r2SCAN gives SrCa2Al6 (space group P6/mmm, no. 191) a number of electrons in occupied 3p states per Al atom of 2.6 and a band center ε_3p − EF of occupied Al states of -2.32 eV.
r2SCAN+rVV10 gives Rb2CoMnS4 (space group Fddd, no. 70) a number of electrons in occupied 4p states per Rb atom of 6.0, a band center ε_4p − EF of occupied Rb states of -11.17 eV, a number of electrons in occupied 3d states per Co atom of 7.4, a band center ε_3d − EF of occupied Co states of -3.93 eV, a number of electrons in occupied 3d states per Mn atom of 5.4 and a band center ε_3d − EF of occupied Mn states of -3.25 eV.
r2SCAN gives Tl2CrO4 (space group C2/m, no. 12) a number of electrons in occupied 6s states per Tl atom of 1.8, a DOS-weighted average of E − E_VBM over occupied Tl 6s states of -2.66 eV, a number of electrons in occupied 6p states per Tl atom of 0.5, a DOS-weighted average of E − E_VBM over occupied Tl 6p states of -3.23 eV, a number of electrons in occupied 3d states per Cr atom of 3.9 and a DOS-weighted average of E − E_VBM over occupied Cr 3d states of -3.97 eV.
r2SCAN gives Co3NiP2 (space group Pmc21) a number of electrons in occupied 3d states per Co atom of 7.9, a band center ε_3d − EF of occupied Co states of -2.21 eV, a number of electrons in occupied 3d states per Ni atom of 8.8, a band center ε_3d − EF of occupied Ni states of -2.10 eV, a number of electrons in occupied 3p states per P atom of 3.7 and a band center ε_3p − EF of occupied P states of -5.77 eV.
r2SCAN predicts that VFe6Al (space group P4/mmm, no. 123) has a number of electrons in occupied 3d states per V atom of 3.9, a band center ε_3d − EF of occupied V states of -2.63 eV, a number of electrons in occupied 3d states per Fe atom of 6.8, a band center ε_3d − EF of occupied Fe states of -2.73 eV, a number of electrons in occupied 3p states per Al atom of 2.9 and a band center ε_3p − EF of occupied Al states of -3.71 eV.
r2SCAN+rVV10 predicts that C16H19OP (space group P21, no. 4) has a number of electrons in occupied 2p states per O atom of 5.0 and a DOS-weighted average of E − E_VBM over occupied O 2p states of -1.40 eV.
r2SCAN gives Sc2Pd4CuSn (space group R-3m, no. 166) a number of electrons in occupied 5s states per Sn atom of 1.4, a band center ε_5s − EF of occupied Sn states of -8.06 eV, a number of electrons in occupied 5p states per Sn atom of 3.1 and a band center ε_5p − EF of occupied Sn states of -3.30 eV.
r2SCAN gives Nb6RuPd (space group I4/mmm, no. 139) a number of electrons in occupied 4d states per Nb atom of 4.2, a band center ε_4d − EF of occupied Nb states of -2.21 eV, a number of electrons in occupied 4d states per Ru atom of 7.3, a band center ε_4d − EF of occupied Ru states of -2.82 eV, a number of electrons in occupied 4d states per Pd atom of 9.1 and a band center ε_4d − EF of occupied Pd states of -4.15 eV.
r2SCAN predicts that ScRuP (space group Pnma, no. 62) has a number of electrons in occupied 3d states per Sc atom of 1.9, a band center ε_3d − EF of occupied Sc states of -2.34 eV, a number of electrons in occupied 4d states per Ru atom of 7.5, a band center ε_4d − EF of occupied Ru states of -2.70 eV, a number of electrons in occupied 3p states per P atom of 3.6 and a band center ε_3p − EF of occupied P states of -4.69 eV.
r2SCAN predicts that CaZn2(AsO4)2·4H2O (space group Pc, no. 7) has a number of electrons in occupied 3d states per Zn atom of 9.9, a DOS-weighted average of E − E_VBM over occupied Zn 3d states of -3.71 eV, a number of electrons in occupied 1s states per H atom of 0.4, a DOS-weighted average of E − E_VBM over occupied H 1s states of -6.37 eV, a number of electrons in occupied 4s states per As atom of 0.5 and a DOS-weighted average of E − E_VBM over occupied As 4s states of -8.30 eV.
r2SCAN gives Y4TiIr5 (space group P4/mmm, no. 123) a number of electrons in occupied 4d states per Y atom of 2.1, a band center ε_4d − EF of occupied Y states of -2.82 eV, a number of electrons in occupied 3d states per Ti atom of 2.8, a band center ε_3d − EF of occupied Ti states of -3.02 eV, a number of electrons in occupied 5d states per Ir atom of 8.1 and a band center ε_5d − EF of occupied Ir states of -2.70 eV.
r2SCAN gives Cm4SiS3 (space group I4/mmm, no. 139) a Cm 6d orbital occupancy per atom of 2.2, a Cm 5f orbital occupancy per atom of 7.1, a band center ε_5f − EF of occupied Cm states of -3.84 eV, a number of electrons in occupied 3p states per Si atom of 2.9, a band center ε_3p − EF of occupied Si states of -1.93 eV and a number of electrons in occupied 3p states per S atom of 4.5.
r2SCAN+U predicts that Mn7FeO10Cl3 (space group Fm-3m, no. 225) has a number of electrons in occupied 3p states per Cl atom of 5.6 and a DOS-weighted average of E − E_VBM over occupied Cl 3p states of -2.92 eV.
r2SCAN predicts that Ba2AlGe (space group Amm2, no. 38) has a number of electrons in occupied 5p states per Ba atom of 6.0, a band center ε_5p − EF of occupied Ba states of -14.09 eV, a number of electrons in occupied 3p states per Al atom of 2.6, a band center ε_3p − EF of occupied Al states of -1.90 eV, a number of electrons in occupied 4s states per Ge atom of 1.5 and a band center ε_4s − EF of occupied Ge states of -7.96 eV.
r2SCAN predicts that BaSr2Au9 (space group R-3m) has a number of electrons in occupied 5p states per Ba atom of 6.0, a band center ε_5p − EF of occupied Ba states of -13.93 eV, a number of electrons in occupied 5d states per Au atom of 9.8 and a band center ε_5d − EF of occupied Au states of -4.57 eV.
r2SCAN+U predicts that CoPdRh2O6 (space group Cmmm, no. 65) has a number of electrons in occupied 2p states per O atom of 4.9 and a band center ε_2p − EF of occupied O states of -4.26 eV.